DFT results

With r²SCAN+D3(BJ)-ATM, we obtain for Al2As3Ga4P3 in P1 ([010] axis strained by -3%, remaining dimensions unchanged) an electron effective mass of 0.38 m0.
With PET-OMat-S (machine-learned potential), we obtain for Ga8ScSr in C2/m a volume of 20.4 Å3/atom.